Computed values

Crystal & Symmetry & Functional & K0 [GPa] \\
\hline
Sr₈Sb₅Te & I-4, No. 82 & r2SCAN+rVV10 & 36 \\